DFT results

Calculations on an N atom (bonded to 1 H at 1.01 Å and 3 Ga at 1.93 to 1.95 Å; bonded to the added H; 0.9 Å into the GaN from the interface at the N face (000-1) of GaN) at interstitial H (charge +1; 0.1 Å into the amorphous SiO2 from the interface at the N face (000-1) of GaN) in a stack of SiO2 on the polar faces of GaN with HSE06 (remark: one small model of the interface) yield a N IAO charge (ground state) of -0.82 e. Calculations on an N atom (bonded to 1 Al at 1.93 Å, 1 Si at 1.97 Å and 3 Ga at 1.97 to 2.31 Å; bonded to the added Si; 3.6 Å into the Al0.25Ga0.75N from the interface at the metal face (0001) of Al0.25Ga0.75N) at a Ga dangling bond (backed by three N) with Si in place of the Ga (charge +2; 1.6 Å into the Al0.25Ga0.75N from the interface at the metal face (0001) of Al0.25Ga0.75N) in a stack of SiO2 on the polar faces of Al0.25Ga0.75N with HSE06 (remark: one small model of the interface) yield a N IAO charge (ground state) of -0.96 e. Calculations on an N atom (bonded to 1 H at 1.03 Å and 3 Si at 1.79 to 2.00 Å; bonded to the added H; 0.2 Å into the amorphous Si3N4 from the interface) at interstitial H (charge +1; 0.4 Å into the Si from the interface) in a stack of Si3N4/Si(001) with HSE06 (remark: one small model of the interface) yield a N IAO charge (ground state) of -0.90 e. With HSE06, we obtain for an N atom (bonded to 3 Ga at 1.86 to 1.91 Å; 2.9 Å from the defect's centre; 1.0 Å into the GaN from the interface at the N face (000-1) of GaN) at an N vacancy (charge -1; 3.3 Å into the GaN from the interface at the N face (000-1) of GaN) in a stack of slab of GaN with Si3N4-covered polar faces (remark: one small model of the interface) a N IAO charge (ground state) of -0.90 e. With HSE06, we obtain for an N atom (bonded to 1 N at 1.33 Å and 2 Si at 1.78 to 1.82 Å; 3.4 Å from the defect's centre; 3.0 Å into the amorphous Si3N4 from the interface) at interstitial O (charge +1; spin moment 1 μB; 0.6 Å into the amorphous Si3N4 from the interface) in a stack of SiO2-on-Si3N4 structure (remark: one small model of the interface) a N IAO charge (ground state) of -0.54 e. With HSE06, we obtain for an N atom (bonded to 3 Si at 1.72 to 1.77 Å; 3.8 Å from the defect's centre; 1.7 Å into the amorphous Si4O5N2 from the interface) at a Si dangling bond (backed by three Si, a model of the Pb1 centre) with added O (charge +1; 0.5 Å into the Si from the interface) in a stack of Si4O5N2/Si(001) (remark: one small model of the interface) a N IAO charge (ground state) of -1.12 e. Calculations on an added N atom (bonded to 2 O at 1.20 to 1.30 Å with an angle of 111°; 1.0 Å into the amorphous SiO2 from the interface) at an O vacancy with added N (charge +5; 1.0 Å into the amorphous SiO2 from the interface) in a stack of amorphous SiO2 with an orthorhombic Hf0.5Zr0.5O2(100) overlayer with HSE06 (remark: one small model of the interface; the alloy is an ordered stand-in; includes a wider rearrangement of the stack; atoms move off their sites; the passivant doesn't stay bonded at the defect) yield a N IAO charge (ground state) of 0.33 e. With HSE06, we obtain for an added N atom (bonded to 2 H at 1.00 to 1.01 Å and 1 Si at 1.71 Å; 0.2 Å into the amorphous SiO2 from the interface) at a Si dangling bond (backed by three Si, a centre of the Pb family) with added NH2 (charge 0; 0.1 Å into the amorphous SiO2 from the interface) in a stack of SiO2 on Si(001) (model 3) (remark: one small model of the interface) a N IAO charge (ground state) of -0.92 e. With HSE06, we obtain for an added N atom (bonded to 1 Al at 1.80 Å, 1 Ga at 1.91 Å and 1 In at 2.10 Å; 0.1 Å into the amorphous In3GaZn2O8 from the interface) at an O vacancy with added N (charge -1; 0.1 Å into the amorphous In3GaZn2O8 from the interface) in a stack of amorphous Al2O3 on amorphous In3GaZn2O8 (remark: one small model of the interface) a N IAO charge (ground state) of -1.04 e.